HSE06+D3 run on SrTe3O8 (space group P42/m) finished: net magnetic moment = 0.0 μB/atom
HSE06 run on Sr2CrTaO6 (space group Fm-3m) finished: net magnetic moment = 0.0 μB/atom
r2SCAN+rVV10 run on tetragonal RhTaO4 (space group I41md) finished: net magnetic moment = 0.0 μB/atom
r2SCAN+rVV10 run on tetragonal CuAlSnSe4 (space group I-4) finished: net magnetic moment = 0.0 μB/atom